Calculations on the CoPdO2 delafossite(11-20) surface (4.2 Å film) with DFT (PBE) yield a surface energy of 1.57 J/m².
Calculations on the (11-20) surface of CSi2 in P3m1 (9.6 Å film) with PET-OMat-S (machine-learned potential) yield a surface energy of 1.20 J/m².
Calculations on the (010) surface of VWSi4 in Cmmm (11.7 Å film) with DFT-LDA (remark: doubtful: it includes the strain energy of another functional's geometry) yield a surface energy of 2.60 J/m².
Calculations on the (100) surface plane of AgCuIn4 intermetallic in I422, tetragonal (13.7 Å film) with vdW-DF-cx (remark: doubtful: it includes the strain energy of another functional's geometry) yield a surface energy of 0.83 J/m².
With PET-OMat-S (machine-learned potential), we obtain for the (110) surface plane of niobium tungsten chromium nitride (Nb2WCrN2) in P4mm, tetragonal (8.7 Å film) a surface energy of 1.81 J/m².
Calculations on the ordered Mg0.8Zn0.2O(100) surface in C2/m, monoclinic (8.6 Å film) with WC (remark: doubtful: it includes the strain energy of another functional's geometry) yield a surface energy of 3.45 J/m².
With DFT (PBE), we obtain for the (10-10) surface of wurtzite InP in P63mc (14.6 Å film) a surface energy of 0.51 J/m². Experimentally, InP (F-43m) has a surface energy of 0.86 J/m² ((110) face, fracture surface energy).
With DFT-LDA, we obtain for the rock-salt silver chloride(001) surface (21.8 Å film) (remark: doubtful: it includes the strain energy of another functional's geometry) a surface energy of 0.34 J/m².
With DFT (PBE), we obtain for the (0001) surface of Pt2Ga3 in P-3m1 (15.7 Å film) (remark: doubtful: it includes the strain energy of another functional's geometry) a surface energy of 1.07 J/m².
With revTPSS, we obtain for the (001) surface of ZrTiO4 in P21 (10.3 Å film) (remark: doubtful: it includes the strain energy of another functional's geometry) a surface energy of 2.27 J/m².
Calculations on the (110) surface plane of yttrium indium nitride (YInN2) in P4/mmm, tetragonal (4.8 Å film) with SevenNet-0 (machine-learned potential) yield a surface energy of 0.78 J/m².
With optB88-vdW, we obtain for the (110) surface plane of calcium titanium manganese oxide (Ca2Ti2MnO8) in C2/m, monoclinic (5.2 Å film) (remark: doubtful: it includes the strain energy of another functional's geometry) a surface energy of 1.15 J/m².
Calculations on the orthorhombic zirconium ruthenium phosphide(001) surface (7.3 Å film) with SevenNet-0 (machine-learned potential) yield a surface energy of 1.62 J/m².
Calculations on the Cd3SSeTe(010) surface in Imm2, orthorhombic (8.8 Å film) with DFT (PBE) yield a surface energy of 0.24 J/m².
Calculations on the B20 manganese monosilicide(001) surface in P2_13, cubic (4.5 Å film) with MACE-MPA-0 (machine-learned potential) yield a surface energy of 1.83 J/m².
Calculations on the GaIn2PAs2(11-20) surface in P3m1, trigonal (8.3 Å film) with MACE-MPA-0 (machine-learned potential) yield a surface energy of 0.49 J/m².
Calculations on the (100) surface plane of Fe2CoNi intermetallic in I-4m2, tetragonal (5.3 Å film) with DFT (PBE) yield a surface energy of 2.35 J/m².
With PET-OMAD-S (machine-learned potential), we obtain for the Ge4Si3C(11-20) surface in P3m1, trigonal (9.5 Å film) a surface energy of 0.86 J/m².
Calculations on the B2NP(11-20) surface in R3m, rhombohedral (8.7 Å film) with PET-OMat-S (machine-learned potential) yield a surface energy of 0.38 J/m².
With DFT (PBE), we obtain for the (010) surface plane of cesium silver copper oxide (Cs2AgCuO2) in C2/m, monoclinic (5.9 Å film) a surface energy of 0.15 J/m².
Calculations on the (110) surface plane of vanadium sulfide (V5S4) in I4/m, tetragonal (18.8 Å film) with DFT (r2SCAN) (remark: doubtful: it includes the strain energy of another functional's geometry) yield a surface energy of 0.97 J/m².
Calculations on the wurtzite aluminum arsenide(11-20) surface (8.1 Å film) with DFT (PBEsol) (remark: doubtful: it includes the strain energy of another functional's geometry) yield a surface energy of 0.72 J/m².
With DFT (PBE), we obtain for the ordered GeS0.5Te0.5(010) surface in Cm, monoclinic (8.1 Å film) a surface energy of 0.19 J/m².
Calculations on the rock-salt cadmium selenide(110) surface (8.0 Å film) with DFT-LDA yield a surface energy of 0.63 J/m².